First-principles data

Within r²SCAN on HSE06 geometries, the boron–beryllium complex ($\mathrm{B_{C}}$–$\mathrm{Be_{Si}}$) in 4H-silicon carbide (P6$_3$mc) (4H polytype, charge -2, spin 1/2, on the hexagonal site of Si and the quasi-cubic site of C, about Cs symmetry, nucleus: C with 4 Si at 1.87 to 1.91 Å, 3.07 Å from the atom with the most spin, mean of 2 alike) is found to have a Voronoi spin population of the atom of 0.038 electrons.
The zirconium–hydrogen complex ($\mathrm{Zr_{Hf}}$–$\mathrm{H_{i}}$) in monoclinic hafnium oxide (P2$_1$/c) (charge 0, spin 1/2, about C1 symmetry, nucleus: Hf with 7 O at 2.05 to 2.25 Å, 3.34 Å from the atom with the most spin) was studied in PBEsol on HSE06 geometries (remark: this charge is never the stable one), where its Voronoi spin population of the atom equals 0.037 electrons.